DFT results

With r²SCAN+rVV10, we obtain for Ba2Ag2SbP (space group P-6m2, hexagonal) (at 300 K) (remark: These force constants put the top of the spectrum at 240 cm⁻¹, where frozen waves give 228, so the fit is doubtful) a median MFP of heat-carrying phonons of 19 nm, a median speed of heat-carrying phonons of 1.8 km s⁻¹ and a median relaxation time of heat-carrying phonons of 10 ps. With DFT (r2SCAN), we obtain for CuSe2 (space group Pa-3) a resistivity temperature coefficient α at 300 K of 0.35 % per K, a specific electrical resistance at 77 K of 11 μΩ-cm, a 8 nm wire resistivity at 300 K along the best of three axes of 68 μΩ-cm, an electronic mean free path λ at T = 300 K weighted by contribution to the current of 3.3 nm, a Drude scattering time τ at 300 K of 6.2 fs and a κel at 300 K from the Wiedemann–Franz relation of 13 W/(m·K).